Calculated properties

Q: What does r2SCAN give for Pt (space group Fm-3m, cubic) (in tension along [100], other stresses relaxed) (remark: this method missed its lab check; a lower, probably false magnetic state was set aside; sensitive to the electronic smearing; in r2SCAN an instability sets in before the peak)?
A: The ideal tensile strength (first peak of the true stress) is 28.5 GPa and the ratio of the ideal strength to the Young's modulus is 0.234.

Q: What does RPBE give for an ordered alloy with Ta on 1 of 16 W sites in W (space group Im-3m) (neutral W15Ta cell of symmetry Pm-3m, in tension along [100], other stresses relaxed) (remark: not checked against measurements; earlier instabilities weren't tested)?
A: The ideal tensile strength (first peak of the true stress) is 27.8 GPa and the engineering tensile strain at the peak stress is 15 %.

Q: What does r2SCAN give for an ordered alloy with Hf on 1 of 16 Mo sites in Mo (space group Im-3m) (neutral Mo15Hf cell of symmetry Pm-3m, in tension along [100], other stresses relaxed) (remark: not checked against measurements; earlier instabilities weren't tested)?
A: The ideal tensile strength (first peak of the true stress) is 29.2 GPa, the engineering tensile strain at the peak stress is 12.5 % and the change in the ideal tensile strength from the pure host's is -7.5 %.

Q: What does PBEsol give for NbN (space group Fm-3m, cubic) (under a constant hydrostatic tension of 2 GPa, in tension along [111], other stresses relaxed, stress and strain counted from the hydrostatic state) (remark: not checked against measurements; in r2SCAN the structure is unstable, or nearly so, even before it's strained; another distortion may set in much earlier; earlier instabilities weren't tested)?
A: The ideal tensile strength (first peak of the true stress) is 99.7 GPa and the engineering tensile strain at the peak stress is 52.5 %.

Q: What does r2SCAN give for TiO2 (space group P42/mnm, tetragonal) (rutile-type structure, in tension along [001], other stresses relaxed) (remark: this method missed its lab check; in r2SCAN an instability sets in before the peak)?
A: The ideal tensile strength (first peak of the true stress) is 52.2 GPa and the ratio of the ideal strength to the Young's modulus is 0.129.

Task: estimate the PBEsol result for TaAl3 (space group I4/mmm) (D022 structure, in tension along [100], other stresses relaxed) (remark: the same calculation in r2SCAN missed its lab check; in r2SCAN an instability sets in before the peak).
Answer: ideal tensile strength (first peak of the true stress) 20.6 GPa

Task: estimate the PBEsol result for Ti5Si3 (space group P63/mcm, hexagonal) (Mn5Si3-type structure, in tension along [10-10], other stresses relaxed) (remark: the same calculation in r2SCAN missed its lab check; in r2SCAN an instability sets in before the peak).
Answer: ideal tensile strength (first peak of the true stress) 29.9 GPa

Task: estimate the RPBE result for Co (space group P63/mmc) (under a constant hydrostatic tension of 2 GPa, in tension along [0001], other stresses relaxed, stress and strain counted from the hydrostatic state) (remark: not checked against measurements; in PBEsol an instability sets in before the peak).
Answer: ideal tensile strength (first peak of the true stress) 30.4 GPa and engineering tensile strain at the peak stress 25 %

Q: What does PBEsol give for an ordered alloy with Ir substituting for 1 of 8 Ti atoms in TiN (space group Fm-3m, cubic) (neutral Ti7IrN8 cell of symmetry Fm-3m, in tension along [100], other stresses relaxed) (remark: not checked against measurements; earlier instabilities weren't tested; the pure host has one before its peak)?
A: The ideal tensile strength (first peak of the true stress) is 26.1 GPa, the engineering tensile strain at the peak stress is 22.5 % and the change in the ideal tensile strength from the pure host's is -26.5 %.

Task: estimate the optB88-vdW result for WSe2 (space group P63/mmc, hexagonal) (2H polytype, in tension along [0001], other stresses relaxed) (remark: the same calculation in r2SCAN+rVV10 missed its lab check).
Answer: ideal tensile strength (first peak of the true stress) 1.59 GPa

Q: What does r2SCAN give for the Σ3 (111)[1-10] symmetric tilt grain boundary in L12 Al3Sc (pulled along its normal at 0 K with the lateral lattice held, 40-site bicrystal 5.8 Å across at its narrowest with boundaries 12 Å apart, 450 eV cutoff) (remark: not checked against measurements; usually a few % past an instability)?
A: The ideal tensile strength (the highest normal stress) is 14.7 GPa.

Q: What does RPBE give for an ordered alloy with Ir substituting for 1 of 16 Cu atoms in Cu (space group Fm-3m, cubic) (neutral Cu15Ir cell of symmetry Im-3m, in tension along [110], other stresses relaxed) (remark: not checked against measurements; earlier instabilities weren't tested)?
A: The ideal tensile strength (first peak of the true stress) is 4.81 GPa, the engineering tensile strain at the peak stress is 7.5 % and the change in the ideal tensile strength from the pure host's is 8.5 %.

Task: estimate the PBEsol result for ZrN (space group Fm-3m, cubic) (in tension along [211], other stresses relaxed) (remark: the same calculation in r2SCAN missed its lab check).
Answer: ideal tensile strength (first peak of the true stress) 37.0 GPa